Simulation summary

harmonic transition-state theory on r2SCAN+rVV10//rev-vdW-DF2 predicts that the reaction Ru(cymene)(tmm)* + O* → Ru(cyclo[C(CH(CH3)2)CHCHC(CH2)CHCH])(tmm)* + OH* on Ru(0001) precovered with 7.5 O per nm² (1.59 nm² cell, cymene: p-cymene, tmm: trimethylenemethane) (remark: the same calculation in rev-vdW-DF2 missed its lab check on clean surfaces' barriers; may be too fast, as any rise to the separated fragments isn't counted) has a log10 of the forward rate constant in s⁻¹ (200 °C, per site at unit coverages) of -2.9, a log10 of the forward rate constant in s⁻¹ (300 °C, per site at unit coverages) of -0.4 and a log10 of the forward rate constant in s⁻¹ (400 °C, per site at unit coverages) of 1.4.

harmonic transition-state theory on rev-vdW-DF2 gives the ALD surface step Rh(CH2CHCH2)(CO)2* + O* → Rh(CO)2* + CH2CH(CH2)O* on Rh(211) with 7.5 nm⁻² of preadsorbed O (A = 1.07 nm²) (remark: this method missed its lab check on clean surfaces' barriers; the layer rearranges into a higher form than its reference, and a lower one may exist; the barrier may be too low, as DFT didn't follow the whole path; DFT didn't follow the whole path; may be too fast, as any rise to the separated fragments isn't counted) a log10 of the forward rate constant in s⁻¹ (200 °C, per site at unit coverages) of -4.8, a log10 of the forward rate constant in s⁻¹ (300 °C, per site at unit coverages) of -1.8 and a log10 of the forward rate constant in s⁻¹ (400 °C, per site at unit coverages) of 0.3.

harmonic transition-state theory on r2SCAN+rVV10//rev-vdW-DF2 predicts that the reaction H2O* + O* → 2 OH* on Ir(100) (remark: the same calculation in rev-vdW-DF2 missed its lab check on barriers; a lower minimum lies just before the saddle) has a log10 of the forward rate constant in s⁻¹ (200 °C, per site at unit coverages) of 13.0, a log10 of the forward rate constant in s⁻¹ (300 °C, per site at unit coverages) of 13.1 and a log10 of the forward rate constant in s⁻¹ (400 °C, per site at unit coverages) of 13.1.

harmonic transition-state theory on optB88-vdW//rev-vdW-DF2 predicts that CH3OH(a) → CH2OH(a) + H(a) on the Mo(321) surface with a preadsorbed iodine density of 6.3 atoms/nm² (A = 1.11 nm²) (remark: the same calculation in rev-vdW-DF2 missed its lab check on clean surfaces' barriers; the layer rearranges into a higher form than its reference, and a lower one may exist) has a log10 of the forward rate constant in s⁻¹ (200 °C) of 1.4, a log10 of the forward rate constant in s⁻¹ (300 °C) of 3.3, a log10 of the forward rate constant in s⁻¹ (400 °C) of 4.6, a log10 of the backward rate constant in s⁻¹ (300 °C, per site at unit coverages) of 3.9 and a log10 of the reaction probability per collision from the gas (300 °C, if the layer doesn't block it) of -6.8.